Simulation summary

| formula | space group | system | theory | remark | result |
|---|---|---|---|---|---|
| stannite CdCu2SiTe4 | I-42m, tetragonal | substitutional W impurity at the Cu site (W_{Cu}), 25% W | r²SCAN+D3(BJ)-ATM | - | calculated energy separation between the highest filled and lowest empty states 0.000 eV |
| Sr3ZnN | R-3m | Mg substituting for Zn, 1 in 7 | SG4 | - | average DOS within approximately ±0.4 eV of the Fermi level 0.774 states/eV per atom |
| (010)-oriented IrNb8 surface | Fmmm, orthorhombic | 9.7 Å film | LDA | - | work function φ 3.58 eV |
| Mo2W3Ta3 | P-1, triclinic | - | BEEF-vdW | - | average DOS within approximately ±0.4 eV of the Fermi level 0.539 states/eV per atom |
| BaSr2Ga2Al3 | P63/mmc | Tl substituting for Ga, 1 in 8 | r²SCAN | - | substitutional energy 0.28 eV |
| AgTaO3 | P4/mbm | (100) surface, 5.5 Å film | r²SCAN+rVV10 | - | ionisation energy 6.20 eV |
| Y4Au3Zn | P4/mmm | - | GGA-PBEsol | - | average DOS within approximately ±0.4 eV of the Fermi level 0.726 states/eV per atom |
| InTi | Pmma, orthorhombic | - | LDA | doubtful | average band velocity magnitude at E_F 2.007 10⁵ m/s |
| Ca2Pd3Sb4 | I4/mmm | neutral Pd vacancy (site 2 of 3), 36-atom cell, from the pure elements | GGA-PBEsol | - | energy of formation 1.16 eV |
| Sn4Ru4Sr3 | I-42m, tetragonal | neutral Ru-site vacancy (V_{Ru}), 33-atom cell | r²SCAN | - | average DOS within approximately ±0.4 eV of the Fermi level 0.622 states/eV per atom |
| TaHfSi | P4/mbm, tetragonal | - | r²SCAN | - | average DOS within approximately ±0.4 eV of the Fermi level 0.471 states/eV per atom; G_H 129.6 GPa; E_Hill 314.3 GPa; elastic stiffness coefficient c11 333.3 GPa; elastic stiffness coefficient c12 121.6 GPa; elastic stiffness coefficient c13 103.3 GPa |
| NiBa3O4 | R-3c, rhombohedral | substitutional Cu impurity at the Ni site (Cu_{Ni}), 1 in 4 | HSE | doubtful | calculated maximum gap around the Fermi energy 2.074 eV |